free-standing (100) slab of tetragonal (P42/nmc) HfO2 with 8 cation layers, indices for (a, b, c) = (3.6, 3.6, 5.2) Å, 1 H2O(ads) per 37 Å² on each side by PBEsol on r2SCAN+rVV10 geometries (remark: the same calculation in r2SCAN+rVV10 missed its lab check; it may have no barrier to the lower form; only metastable) => specific surface energy (mean of both faces, relative to the crystal and free H2O at 0 K) 0.66 J/m²
one oxygen atom introduced into the amorphous Ru37Ta37N26 structure, one cell, most stable site, distances to neighboring Ta atoms 2.05, 2.15 and 2.17 Å, without ZPE correction by r2SCAN meta-GGA (remark: not checked against measurements; a learned potential made the glass) => lowest site solution energy per atom referenced to gaseous O2 in its triplet state -3.78 eV
the reaction Si(CH3)3* → Si(CH3)2* + CH3* on Cu(111) by r2SCAN+rVV10//rev-vdW-DF2 (remark: not checked against measurements) => reaction energy E_rxn, non-interacting separate adsorbates 0.70 eV
pair of neutral Fe and Hg atoms in vacuum, zero of energy at infinitely separated atoms, lowest electronic state obtained by scalar-relativistic r2SCAN (remark: not checked against measurements) => interaction energy at a separation of 0.8 Å 446.9 eV, interaction energy at a separation of 0.9 Å 272.2 eV, interaction energy at a separation of 1 Å 172.4 eV, interaction energy at a separation of 1.1 Å 111.5 eV, interaction energy at a separation of 1.2 Å 73.26 eV, interaction energy at a separation of 1.3 Å 48.84 eV
adsorbed Ti(NH3)Cl4 on N/Ti-terminated TiN(100) by rev-vdW-DF2 => shortest Ti–N bond length between adsorbate and surface 2.05 angstrom, shortest adsorbate-surface Ti-Ti bond length 3.06 angstrom, shortest Cl–Ti bond length between adsorbate and surface 2.49 angstrom, Ti–Cl bond length in the adsorbate 2.42 angstrom, Ti–N bond length in the adsorbate 2.29 angstrom, N–H bond length in the adsorbate 1.02 angstrom
gas-phase reaction CH2CCHC(CH2)OH → CH2CCHCCH + H2O by CCSD(T)//PBE0-D3(BJ) (remark: the same calculation in ωB97M-V missed its lab check on main-group barriers) => single-step activation enthalpy at 298 K 299.3 kJ mol⁻¹
amorphous phase of In-Ga-Zn-O with 2:1:1 cation stoichiometry, O atom (bonded to 2 In, 1 Ga and 1 Zn at 1.85 to 2.65 Å), pristine, quenched model 6 by LAK on r2SCAN geometries (remark: such values missed their lab check; a learned potential made the glass) => ¹⁷O quadrupole coupling constant (C_Q) 3.41 MHz
orthorhombic CaPtSi (space group Pnma), geometry optimized at the r²SCAN level, axis convention b < a < c by LAK => ballistic conductance per unit area across the (001) plane 0.419 ×10¹⁵ S/m², ballistic conductance per unit area across the (100) plane 0.371 ×10¹⁵ S/m², ballistic conductance per unit area across the (010) plane 0.552 ×10¹⁵ S/m², ballistic conductance per unit area across the (110) plane 0.509 ×10¹⁵ S/m², ballistic conductance per unit area across the (101) plane 0.428 ×10¹⁵ S/m², ballistic conductance per unit area across the (011) plane 0.540 ×10¹⁵ S/m²